First-principles data

Crystal	Symmetry	Functional	Volume [Å³/atom]
Pb2GaSbS5	Cmc21, no. 36	DFT-r2SCAN	24
Ti3Fe2Cu	P4/mmm, no. 123	DFT-r2SCAN	14
SrLuCuTeSe2	Cmcm, no. 63	r²SCAN+rVV10	26
TiW	Cmmm	DFT-r2SCAN	16
KMgMnCl6	C2/c, no. 15	r²SCAN+U+rVV10	26
RbAcMo2O7	P4/mmm	r²SCAN+U	15
LiTlUS3	Cmcm, no. 63	DFT-r2SCAN	25
Hf2Rh2Al	Immm	DFT-r2SCAN	17